Simulation summary

## HfWVTe6 [P3m1]
DFT-LDA results
density of states within about 0.2 eV of the Fermi level: 0.537 states/eV per atom
spin polarisation near the Fermi level: 21.21 %
largest spin moment on one atom: 1.008 μB

## rhombohedral SnIrF6 [R-3, No. 148], at the lattice parameters of PbIrF6
DFT (PBEsol) results
density of states within about 0.2 eV of the Fermi level: 0.866 states/eV per atom
spin polarisation near the Fermi level: -55.06 %
largest spin moment on one atom: 0.516 μB

## orthorhombic CrCu3 [Pmmn, No. 59], +2% (001) biaxial strain
MS0 results
density of states within about 0.2 eV of the Fermi level: 0.439 states/eV per atom
largest spin moment on one atom: 3.548 μB

## tetragonal IrPtNi2Al4 [I4mm, No. 107]
SCAN results
density of states within about 0.2 eV of the Fermi level: 0.431 states/eV per atom

## orthorhombic LaZn2GeC [Cmcm, No. 63], -0.8% (001) biaxial strain
r2SCAN meta-GGA results
density of states within about 0.2 eV of the Fermi level: 0.412 states/eV per atom
energy relative to the unstrained cell: 1.125 meV/atom
mean in-plane stress, positive in tension: -1.235 GPa

## hexagonal FeB (iron monoboride) [P-6m2, No. 187]
DFT (PBEsol) results
density of states within about 0.2 eV of the Fermi level: 0.435 states/eV per atom
mean Fermi velocity: 3.657 10⁵ m/s

## tetragonal ordered W0.6Mo0.4Ru [P4/mmm, No. 123]
r2SCAN meta-GGA results
density of states within about 0.2 eV of the Fermi level: 0.956 states/eV per atom

## Pd2B [Pnnm], -2.4% uniaxial strain along [010], other dimensions held
SCAN+rVV10 results
density of states within about 0.2 eV of the Fermi level: 0.255 states/eV per atom

## rhombohedral AuCuSO [R3m, No. 160]
r2SCAN meta-GGA results
density of states within about 0.2 eV of the Fermi level: 0.529 states/eV per atom
mean Fermi velocity: 3.163 10⁵ m/s

## tetragonal Cd2SnMg2Se5 [I4mm, No. 107]
DFT (PBEsol) results
density of states within about 0.2 eV of the Fermi level: 0.146 states/eV per atom

## MnRh2Si [Fm-3m]
DFT (PBEsol) results
density of states within about 0.2 eV of the Fermi level: 0.519 states/eV per atom
mean Fermi velocity: 3.756 10⁵ m/s
spin polarisation near the Fermi level: 1.91 %
shear modulus (Hill average): 39.36 GPa
Young's modulus (Hill average): 111.9 GPa
elastic constant C11: 248.0 GPa

## tetragonal HgGaSe2 [I4/mcm, No. 140], pressurized to 6 GPa
SCAN results
density of states within about 0.2 eV of the Fermi level: 0.404 states/eV per atom

## tetragonal Pt5Li4 [I4/mmm, No. 139]
LAK results
density of states within about 0.2 eV of the Fermi level: 0.494 states/eV per atom

## hexagonal TiCo3B2 [P6/mmm, No. 191]
vdW-DF2 results
density of states within about 0.2 eV of the Fermi level: 0.608 states/eV per atom
largest spin moment on one atom: 0.000 μB

## Fe4Al3Ge [P4/mmm]
optB86b-vdW results
remark: doubtful: the run may have ended in a false, metastable or unconverged electronic or spin state
density of states within about 0.2 eV of the Fermi level: 1.189 states/eV per atom
largest spin moment on one atom: 0.005 μB

## tetragonal La2CoNiCu2Si4 [P4mm, No. 99]
DFT (PBEsol) results
remark: doubtful
density of states within about 0.2 eV of the Fermi level: 0.539 states/eV per atom

## tetragonal Au5Cd4 [I4/mmm, No. 139], at the lattice parameters of Au5Ag4
OFR2 results
density of states within about 0.2 eV of the Fermi level: 0.286 states/eV per atom

## IrMn2Al3 [P4/mmm]
r2SCAN meta-GGA results
remark: doubtful: it relaxed to a cell whose proportions differ from the given one's by over 8%
density of states within about 0.2 eV of the Fermi level: 0.425 states/eV per atom
spin polarisation near the Fermi level: -18.83 %
largest spin moment on one atom: 2.872 μB

## orthorhombic U2TlSe6 [Immm, No. 71], +1.2% (001) biaxial strain
HSE06 hybrid DFT results
density of states within about 0.2 eV of the Fermi level: 0.083 states/eV per atom
spin polarisation near the Fermi level: 3.85 %
largest spin moment on one atom: 1.942 μB

## tetragonal MnFe5Pt2 [I4/mmm, No. 139]
DFT-LDA results
density of states within about 0.2 eV of the Fermi level: 1.400 states/eV per atom
spin polarisation near the Fermi level: -18.17 %
largest spin moment on one atom: 2.624 μB

## hexagonal InBi (indium bismuthide) [P-6m2, No. 187], ε_[0001] = -2%, uniaxial
TM results
remark: doubtful: it relaxed to a cell whose proportions differ from the given one's by over 8%
density of states within about 0.2 eV of the Fermi level: 0.545 states/eV per atom
mean Fermi velocity: 11.07 10⁵ m/s
energy relative to the unstrained cell: 1.772 meV/atom
uniaxial stress, positive in tension: -1.514 GPa

## tetragonal Nb2N (diniobium nitride) [I41/amd, No. 141], at the lattice parameters of Mo2N
DFT-LDA results
density of states within about 0.2 eV of the Fermi level: 0.458 states/eV per atom

## tetragonal UMn2Ge2 [I4/mmm, No. 139], biaxially strained by +3.6% in the (001) plane, cell otherwise fixed
DFT (PBEsol) results
density of states within about 0.2 eV of the Fermi level: 1.840 states/eV per atom
spin polarisation near the Fermi level: 70.24 %
largest spin moment on one atom: 1.893 μB
energy relative to the unstrained cell: 41.11 meV/atom
mean in-plane stress, positive in tension: 10.56 GPa

## orthorhombic Ti2NbVSi4 [Pmmm, No. 47], -3% (010) biaxial strain
r2SCAN meta-GGA results
density of states within about 0.2 eV of the Fermi level: 0.426 states/eV per atom
mean in-plane stress, positive in tension: -12.83 GPa